[r2SCAN+rVV10] cerium-doped Hf0.5Zr0.5O2 in the polar Pca2_1 phase, Ce on 6.25% of cation sites, (001) film, biaxial strain ε = +2%, one quasi-random cation arrangement in a Hf15Zr15Ce2O64 cell: mean Born effective charge of Ce = 5.48 e, mean Born effective charge of Hf = 5.28 e, mean Born effective charge of Zr = 5.35 e, mean Born effective charge of O = -2.66 e